{"compound": "MoP", "space_group": "P-6m2", "system": "Bi migration by the vacancy mechanism, on Mo's site, paired with a vacancy of Mo", "method": "RPBE on r2SCAN geometries", "remark": "the same calculation in r2SCAN missed its lab check; a structure wasn't relaxed in its final electronic state; a saddle isn't fully relaxed; an upper bound", "Q at fixed vacancy concentration [eV]": 3.33}
{"compound": "hafnium diboride", "space_group": "P6/mmm", "system": "vacancy-mediated migration of Ir, occupying the Hf lattice site, associated with a missing Hf atom", "method": "optB86b-vdW on r2SCAN geometries", "remark": "the same calculation in r2SCAN missed its lab check; may not be converged with the cell's size", "Q at fixed vacancy concentration [eV]": 4.38}
{"compound": "hafnium carbide", "space_group": "Fm-3m", "system": "vacancy-mediated migration of Fe, occupying the C lattice site, associated with a missing C atom", "method": "optB86b-vdW on r2SCAN geometries", "remark": "the same calculation in r2SCAN missed its lab check", "Q at fixed vacancy concentration [eV]": 2.18}
{"compound": "Pd2Si", "space_group": "P-62m", "system": "Cu migration by the vacancy mechanism, on Pd's site, paired with a vacancy of Pd", "method": "r²SCAN", "remark": "this method missed its lab check", "Q at fixed vacancy concentration [eV]": 0.87}
{"compound": "zirconium disilicide", "space_group": "Cmcm", "system": "vacancy-mediated migration of Ni, on Zr's site, paired with a Zr vacancy, axes c < a < b", "method": "r²SCAN", "remark": "this method missed its lab check", "Q at fixed vacancy concentration [eV]": 3.13}
{"compound": "IrAl", "space_group": "Pm-3m", "system": "vacancy-mediated migration of Zn, occupying the Al lattice site, associated with a missing Al atom", "method": "optB86b-vdW on r2SCAN geometries", "remark": "the same calculation in r2SCAN missed its lab check; an upper bound", "Q at fixed vacancy concentration [eV]": 2.29}
{"compound": "tantalum disilicide", "space_group": "P6₂22", "system": "vacancy-mediated migration of Bi, occupying the Si lattice site, associated with a missing Si atom", "method": "RPBE on r2SCAN geometries", "remark": "the same calculation in r2SCAN missed its lab check", "Q at fixed vacancy concentration [eV]": 0.47}
{"compound": "NbSi2", "space_group": "P6222", "system": "Ga migration by the vacancy mechanism, on Si's site, paired with a vacancy of Si", "method": "optB86b-vdW on r2SCAN geometries", "remark": "the same calculation in r2SCAN missed its lab check", "Q at fixed vacancy concentration [eV]": 0.70}
{"compound": "rhodium aluminide", "space_group": "Pm-3m", "system": "vacancy-mediated migration of Nb, occupying the Rh lattice site, associated with a missing Rh atom", "method": "r²SCAN", "remark": "this method missed its lab check; an upper bound", "Q at fixed vacancy concentration [eV]": 3.54}
{"compound": "Ni2Al3", "space_group": "P-3m1", "system": "Cr migration by the vacancy mechanism, on Ni's site, paired with a vacancy of Ni", "method": "PBEsol on r2SCAN geometries", "remark": "the same calculation in r2SCAN missed its lab check; an upper bound", "Q at fixed vacancy concentration [eV]": 2.01}
{"compound": "Mo3Al", "space_group": "Pm-3n", "system": "Bi migration by the vacancy mechanism, on Mo's site, paired with a vacancy of Mo", "method": "r²SCAN", "remark": "this method missed its lab check; an upper bound", "Q at fixed vacancy concentration [eV]": 2.08}
{"compound": "titanium carbide", "space_group": "Fm-3m", "system": "vacancy-mediated migration of Ca, occupying the Ti lattice site, associated with a missing Ti atom", "method": "RPBE on r2SCAN geometries", "remark": "the same calculation in r2SCAN missed its lab check; an upper bound; a lower path may be missing", "Q at fixed vacancy concentration [eV]": 2.64}
{"compound": "Ta₂AlC", "space_group": "P6₃/mmc", "system": "vacancy-mediated migration of In, occupying the Al lattice site, associated with a missing Al atom", "method": "PBEsol on r2SCAN geometries", "remark": "the same calculation in r2SCAN missed its lab check", "Q at fixed vacancy concentration [eV]": 0.57}
{"compound": "zirconium nitride", "space_group": "Fm-3m", "system": "vacancy-mediated migration of Fe, occupying the Zr lattice site, associated with a missing Zr atom", "method": "r²SCAN", "remark": "this method missed its lab check", "Q at fixed vacancy concentration [eV]": 2.98}
{"compound": "niobium nitride", "space_group": "P-6m2", "system": "vacancy-mediated migration of Sn, occupying the N lattice site, associated with a missing N atom", "method": "PBEsol on r2SCAN geometries", "remark": "the same calculation in r2SCAN missed its lab check; an upper bound", "Q at fixed vacancy concentration [eV]": 3.16}
{"compound": "RuTi", "space_group": "Pm-3m", "system": "Nb migration by the vacancy mechanism, on Ru's site, paired with a vacancy of Ru", "method": "r²SCAN", "remark": "this method missed its lab check; a structure wasn't relaxed in its final electronic state; an upper bound", "Q at fixed vacancy concentration [eV]": 4.16}
{"compound": "Ta2C", "space_group": "P-3m1", "system": "Zn migration by the vacancy mechanism, on Ta's site, paired with a vacancy of Ta", "method": "RPBE on r2SCAN geometries", "remark": "the same calculation in r2SCAN missed its lab check", "Q at fixed vacancy concentration [eV]": 2.69}
{"compound": "W2C", "space_group": "P-31m", "system": "In migration by the vacancy mechanism, on W's site, paired with a vacancy of W", "method": "r²SCAN", "remark": "this method missed its lab check", "Q at fixed vacancy concentration [eV]": 2.73}